Computed values

## AlGaO3 (R3c), +3.6% biaxial strain in the (0001) plane
SevenNet-l3i5 (machine-learned potential) results
mean atomic volume: 10 A^3/atom

## TiWO5 (Pmn21), +1.6% biaxial strain in the (001) plane
r²SCAN+D3(BJ) results
computed Eg (direct): 2.478 eV

## MoSi6W2 (C222), -0.75% biaxial strain in the (001) plane
MACE-MPA-0 (machine-learned potential) results
lowest Γ-point phonon frequency excluding acoustic modes (imaginary reported as negative): 130.1 1/cm

## AgLi3 (Fm-3m)
DFT (PBE) results
B0: 26 GPa

## CSi3 (P3m1), +1.8% shear strain between [0001] and [1-100]
DFT (PBEsol) results
computed bandgap: 0.0 eV

## Cd3H4O5 (P-3m1)
PBEsol+D3 results
single-crystal elastic constant C33: 125.4 GPa
single-crystal elastic constant C44: 13.83 GPa
polycrystalline Poisson's ratio ν (Hill average): 0.377

## fluorite calcium fluoride, -2% biaxial strain in the (001) plane
DFT (PBEsol) results
εs: 7
measured: unstrained CaF2 (cubic, Fm-3m): static permittivity = 6.81 (single crystal, 300 K)

## BiGeSbSe4 (I-4m2)
DFT (PBEsol) results
lowest Γ-point phonon frequency excluding acoustic modes (imaginary reported as negative): -84.23 1/cm

## S5Se3Sn2Ti2 (Pm)
DFT-LDA results
mean atomic volume: 21 A^3/atom

## AgAl2Ti (P4/mmm), at 6 GPa
DFT-LDA results
density of states within about 0.2 eV of the Fermi energy: 0.462 states/eV per atom
Fermi-surface average of vF: 4.713 10⁵ m/s

## Mg2Pt (Fm-3m)
DFT (PBEsol) results
single-crystal elastic constant C44: 23.05 GPa

## Co2Fe3Ti (Cmmm)
PET-OMat-S (machine-learned potential) results
formation energy from the elements: -0.1 eV per atom